Calculated properties

Formula	Space group	Case	Functional	Average volume per atom [Å3/atom]
Ag6Au2Mn	P-1	uniaxial [100] strain of +1%	SevenNet-l3i5 (machine-learned potential)	17.8